First-principles data

Q: What does SevenNet-l3i5 (machine-learned potential) give for YScAl2N4 (space group Pmm2, #25) (biaxial ε∥ = -2%, (001) plane)?
A: The volume is 10.6 Å³ per atom.